Computed values

We ran B3LYP-D4/C-PCM on the third transition state in the aqueous oxidation of the Si-B bond of SiH2(OH)-BH3⁻ (a cluster model of boron-doped silicon) by H2SO5 (3 further explicit waters, etchant at 1 mol/L, its parts already together, multistep oxidation; at this point: H transfer) and found that its length of the Si–B bond to the leaving group is 2.225 Å and its abs(ν$_{imag}$) is 541 cm^-1.
When the first intermediate in the aqueous cleavage of the Si-B bond of SiF3-BH3⁻ (a cluster model of boron-doped silicon) by HF (3 further explicit waters, etchant at 1 mol/L, associative path; at this point: adduct) is calculated with B3LYP-D4/C-PCM, the length of the Si–B bond to the leaving group is 1.995 Å.